Calculated properties

## Hf(HN(CH3)2)(N(CH3)2)CpN adsorbed on Hf/N-terminated HfN(100)
rev-vdW-DF2 results
remark: some starts fell apart, so it may be short-lived
minimum adsorbate–surface Hf–N distance: 2.23 angstrom
shortest Hf(adsorbate)–Hf(surface) bond length: 3.02 angstrom
minimum adsorbate–surface N–Hf distance: 1.98 angstrom
minimum adsorbate–surface C–Hf distance: 2.36 angstrom
d_max(Hf-N) within the adsorbate: 2.44 angstrom
d_max(C-N) within the adsorbate: 1.48 angstrom